* a-InGaZnO4 model prepared by cooling at 3 K/ps, Ga atom (bonded to 4 O; 2.81 Å from the defect) at interstitial H (charge -1; as a hydroxyl; nearest metals In at 2.5 Å, Zn at 2.6 Å, In at 2.6 Å, Ga at 2.8 Å and Zn at 2.8 Å): r²SCAN (remark: such values missed their lab check; a learned potential made the glass; it may ionize in a larger cell; metals trap two of the electrons, and in HSE06 such forms are almost never as stable as charge +1) quadrupole coupling C_Q of ⁷¹Ga 22.4 MHz, field-gradient asymmetry η 0.42